Computed values

With r2SCAN+rVV10, we obtain for monoclinic Th₅SiSb₃ (Cm, #8) a D_calc of 8.76 g cm⁻³, a decomposition energy ΔEd (compound minus competing phases) of 247 meV atom⁻¹, a cohesive energy per atom of 5.71 eV atom⁻¹ and a Fermi-level density of states of 0.80 per eV per atom.

With r²SCAN, we obtain for cubic Ca₂RuH₆ (Fm3̄m, #225) an effective hole mass mh* along the direction of largest mass of 12.13 m_e, a VB1–VB2 splitting at the VBM of 0.16 eV, a minimum interband spacing to the next-higher band over near-edge electron states of 1.28 eV, a smallest separation ΔE_min to the next band for near-edge hole states of 0.00 eV and a complexity factor Nv*K* for holes of 5.3.

Calculations on monoclinic CaTh(PO₄)₂ (Pc, #7) with r²SCAN yield a net magnetization of 0.00 μ_B/atom.

Calculations on orthorhombic Y₂Co₃Al₉ (Cmcm, #63) with r²SCAN yield a D_calc of 4.58 g cm⁻³, a decomposition energy ΔEd (compound minus competing phases) of -5 meV atom⁻¹, a cohesive energy per atom of 4.45 eV atom⁻¹ and a Fermi-level density of states of 0.41 per eV per atom.

With DD-r2SCANH with spin-orbit coupling, we obtain for rhombohedral CaZrN₂ (R3̄m, #166) a theoretical bandgap energy of 1.49 eV.

With r2SCAN+rVV10, we obtain for monoclinic Cs₆Ge₃Br₂Cl₁₀ (Cm, #8) a D_calc of 3.47 g cm⁻³, a decomposition energy ΔEd (compound minus competing phases) of 28 meV atom⁻¹ and a cohesive energy per atom of 3.30 eV atom⁻¹.

Calculations on tetragonal BaRh₂Ge₂ (I4/mmm, #139) with PBE yield an average volume per atom of 21.6 Å³ per atom.

With r2SCAN+rVV10, we obtain for triclinic SnI₃Cl₃ (P1̄, #2) an average volume per atom of 36.9 Å³ per atom.

With r²SCAN, we obtain for half-Heusler MnCuSb an enthalpy of formation of -0.13 eV atom⁻¹.

With r2SCAN+rVV10, for the best-conducting or the mean polarisation, we obtain for monoclinic TlPbTe₂F₂ (P2₁/m, #11) a first plasmon energy Ep (best-conducting or mean polarisation) of 2.84 eV.

Calculations on tetragonal RbCrF₃ perovskite (I4/mcm, #140) with r2SCAN+rVV10 yield an effective hole mass mh* along the direction of largest mass of 17.75 m_e, a VB1–VB2 splitting at the VBM of 0.44 eV, a minimum interband spacing to the next-higher band over near-edge electron states of 0.00 eV and a smallest separation ΔE_min to the next band for near-edge hole states of 0.00 eV.

With r²SCAN, we obtain for CaCuGa (Imm2) an average volume per atom of 19.4 Å³ per atom.